First-principles data

According to r2SCAN meta-GGA, CaSeO4 (Ima2) has a net moment of 0.00 μB per atom.

At the r2SCAN meta-GGA level, WSc2 (I4/mmm, tetragonal) shows a net moment of 0.00 μB per atom.